DFT results

According to r2SCAN meta-GGA, trigonal SrSnTeO6 in #149 has a lattice thermal conductivity in its best direction at 300 K by the Boltzmann equation in r2SCAN of 9.95 W/(m K). At the r2SCAN meta-GGA level, cubic Fe7Ga4Al20 in #200 (temperature: 300) shows a lattice thermal conductivity in its best direction at 300 K by the Boltzmann equation in r2SCAN of 1.54 W/(m K), a mean lattice thermal conductivity with one isotope of each element at 300 K by the Boltzmann equation in r2SCAN of 1.54 W/(m K), a share of the heat-carrying phonons' scattering that is by four-phonon collisions at 300 K by the Boltzmann equation in r2SCAN of 12.9 %, a free path beyond which half of the heat is carried at 300 K by the Boltzmann equation in r2SCAN of 1.9 nm, a lattice thermal conductivity along a at 300 K by the Boltzmann equation in r2SCAN of 1.54 W/(m K) and a lattice thermal conductivity along b at 300 K by the Boltzmann equation in r2SCAN of 1.54 W/(m K). At the r²SCAN+rVV10 level, triclinic Tb4FeCr3O12 in #2 (temperature: 300) (remark: without scattering by spins) shows a lattice thermal conductivity in its best direction at 300 K by the Boltzmann equation in r2SCAN of 8.33 W/(m K), a mean lattice thermal conductivity with one isotope of each element at 300 K by the Boltzmann equation in r2SCAN of 8.04 W/(m K), a lattice thermal conductivity along a at 300 K by the Boltzmann equation in r2SCAN of 7.91 W/(m K), a lattice thermal conductivity along b at 300 K by the Boltzmann equation in r2SCAN of 7.87 W/(m K) and a lattice thermal conductivity along c at 300 K by the Boltzmann equation in r2SCAN of 8.31 W/(m K). According to r2SCAN meta-GGA, trigonal RaCa2Sn3Te3O18 in #149 (temperature: 300) has a lattice thermal conductivity in its best direction at 300 K by the Boltzmann equation in r2SCAN of 6.86 W/(m K), a mean lattice thermal conductivity with one isotope of each element at 300 K by the Boltzmann equation in r2SCAN of 5.40 W/(m K), a share of the heat-carrying phonons' scattering that is by four-phonon collisions at 300 K by the Boltzmann equation in r2SCAN of 5.4 %, a free path beyond which half of the heat is carried at 300 K by the Boltzmann equation in r2SCAN of 25.4 nm, a lattice thermal conductivity along a at 300 K by the Boltzmann equation in r2SCAN of 6.86 W/(m K) and a lattice thermal conductivity along b at 300 K by the Boltzmann equation in r2SCAN of 6.86 W/(m K). At the r2SCAN meta-GGA level, BeSi4O9 in Cccm (temperature: 300) shows a lattice thermal conductivity in its best direction at 300 K by the Boltzmann equation in r2SCAN of 8.01 W/(m K), a mean lattice thermal conductivity with one isotope of each element at 300 K by the Boltzmann equation in r2SCAN of 6.66 W/(m K), a share of the heat-carrying phonons' scattering that is by four-phonon collisions at 300 K by the Boltzmann equation in r2SCAN of 15.4 %, a free path beyond which half of the heat is carried at 300 K by the Boltzmann equation in r2SCAN of 66.3 nm, a lattice thermal conductivity along a at 300 K by the Boltzmann equation in r2SCAN of 6.34 W/(m K) and a lattice thermal conductivity along b at 300 K by the Boltzmann equation in r2SCAN of 5.59 W/(m K). According to r2SCAN meta-GGA, zinc-blende beryllia (temperature: 300) has a lattice thermal conductivity in its best direction at 300 K by the Boltzmann equation in r2SCAN of 459.08 W/(m K), a mean lattice thermal conductivity with one isotope of each element at 300 K by the Boltzmann equation in r2SCAN of 469.06 W/(m K), a share of the heat-carrying phonons' scattering that is by four-phonon collisions at 300 K by the Boltzmann equation in r2SCAN of 5.2 %, a free path beyond which half of the heat is carried at 300 K by the Boltzmann equation in r2SCAN of 114.0 nm, a lattice thermal conductivity along a at 300 K by the Boltzmann equation in r2SCAN of 459.08 W/(m K) and a lattice thermal conductivity along b at 300 K by the Boltzmann equation in r2SCAN of 459.08 W/(m K). Experiment gives BeO (bromellite, P63mc) a thermal conductivity of 370 W/(m K) (in the basal plane). According to r2SCAN meta-GGA, rhombohedral Li6LaSb3 in #166 (temperature: 300) has a lattice thermal conductivity in its best direction at 300 K by the Boltzmann equation in r2SCAN of 2.15 W/(m K), a mean lattice thermal conductivity with one isotope of each element at 300 K by the Boltzmann equation in r2SCAN of 1.97 W/(m K), a share of the heat-carrying phonons' scattering that is by four-phonon collisions at 300 K by the Boltzmann equation in r2SCAN of 23.0 %, a free path beyond which half of the heat is carried at 300 K by the Boltzmann equation in r2SCAN of 21.2 nm, a lattice thermal conductivity along a at 300 K by the Boltzmann equation in r2SCAN of 2.15 W/(m K) and a lattice thermal conductivity along b at 300 K by the Boltzmann equation in r2SCAN of 2.15 W/(m K). At the r2SCAN meta-GGA level, YGeAsO6 in P-31c shows a lattice thermal conductivity in its best direction at 300 K by the Boltzmann equation in r2SCAN of 16.59 W/(m K). At the r²SCAN+rVV10 level, tetragonal Cs2NiSe16 in #117 (temperature: 300) shows a lattice thermal conductivity in its best direction at 300 K by the Boltzmann equation in r2SCAN of 0.32 W/(m K), a mean lattice thermal conductivity with one isotope of each element at 300 K by the Boltzmann equation in r2SCAN of 0.29 W/(m K), a share of the heat-carrying phonons' scattering that is by four-phonon collisions at 300 K by the Boltzmann equation in r2SCAN of 15.3 %, a free path beyond which half of the heat is carried at 300 K by the Boltzmann equation in r2SCAN of 7.6 nm, a lattice thermal conductivity along a at 300 K by the Boltzmann equation in r2SCAN of 0.32 W/(m K) and a lattice thermal conductivity along b at 300 K by the Boltzmann equation in r2SCAN of 0.32 W/(m K). At the r²SCAN+rVV10 level, Pb4AsP3 in P-1 shows a lattice thermal conductivity in its best direction at 300 K by the Boltzmann equation in r2SCAN of 1.64 W/(m K). At the r2SCAN meta-GGA level, zinc-blende gallium(III) arsenide shows a lattice thermal conductivity in its best direction at 300 K by the Boltzmann equation in r2SCAN of 44.31 W/(m K). At the r2SCAN meta-GGA level, rhombohedral Cu3Au3Ta2Se8 in #160 shows a lattice thermal conductivity in its best direction at 300 K by the Boltzmann equation in r2SCAN of 0.66 W/(m K). According to r2SCAN meta-GGA, tetragonal GaSnSbO6 in #102 (temperature: 300) has a lattice thermal conductivity in its best direction at 300 K by the Boltzmann equation in r2SCAN of 27.98 W/(m K), a mean lattice thermal conductivity with one isotope of each element at 300 K by the Boltzmann equation in r2SCAN of 25.22 W/(m K), a share of the heat-carrying phonons' scattering that is by four-phonon collisions at 300 K by the Boltzmann equation in r2SCAN of 3.1 %, a free path beyond which half of the heat is carried at 300 K by the Boltzmann equation in r2SCAN of 72.1 nm, a lattice thermal conductivity along a at 300 K by the Boltzmann equation in r2SCAN of 22.86 W/(m K) and a lattice thermal conductivity along b at 300 K by the Boltzmann equation in r2SCAN of 22.86 W/(m K). According to r²SCAN+rVV10, orthorhombic ordered Sn0.5Ge0.5O2 in #65 (temperature: 300) has a lattice thermal conductivity in its best direction at 300 K by the Boltzmann equation in r2SCAN of 39.33 W/(m K), a mean lattice thermal conductivity with one isotope of each element at 300 K by the Boltzmann equation in r2SCAN of 35.48 W/(m K), a share of the heat-carrying phonons' scattering that is by four-phonon collisions at 300 K by the Boltzmann equation in r2SCAN of 4.0 %, a free path beyond which half of the heat is carried at 300 K by the Boltzmann equation in r2SCAN of 64.9 nm, a lattice thermal conductivity along a at 300 K by the Boltzmann equation in r2SCAN of 36.14 W/(m K) and a lattice thermal conductivity along b at 300 K by the Boltzmann equation in r2SCAN of 26.74 W/(m K). According to r²SCAN+rVV10, pyrite-type magnesium ditelluride (temperature: 300) has a lattice thermal conductivity in its best direction at 300 K by the Boltzmann equation in r2SCAN of 4.38 W/(m K), a mean lattice thermal conductivity with one isotope of each element at 300 K by the Boltzmann equation in r2SCAN of 4.86 W/(m K), a share of the heat-carrying phonons' scattering that is by four-phonon collisions at 300 K by the Boltzmann equation in r2SCAN of 21.5 %, a free path beyond which half of the heat is carried at 300 K by the Boltzmann equation in r2SCAN of 32.3 nm, a lattice thermal conductivity along a at 300 K by the Boltzmann equation in r2SCAN of 4.38 W/(m K) and a lattice thermal conductivity along b at 300 K by the Boltzmann equation in r2SCAN of 4.38 W/(m K). According to r2SCAN meta-GGA, rhombohedral NaZn2ScO4 in #166 (temperature: 300) has a lattice thermal conductivity in its best direction at 300 K by the Boltzmann equation in r2SCAN of 15.88 W/(m K), a mean lattice thermal conductivity with one isotope of each element at 300 K by the Boltzmann equation in r2SCAN of 13.20 W/(m K), a share of the heat-carrying phonons' scattering that is by four-phonon collisions at 300 K by the Boltzmann equation in r2SCAN of 7.9 %, a free path beyond which half of the heat is carried at 300 K by the Boltzmann equation in r2SCAN of 24.3 nm, a lattice thermal conductivity along a at 300 K by the Boltzmann equation in r2SCAN of 15.88 W/(m K) and a lattice thermal conductivity along b at 300 K by the Boltzmann equation in r2SCAN of 15.88 W/(m K).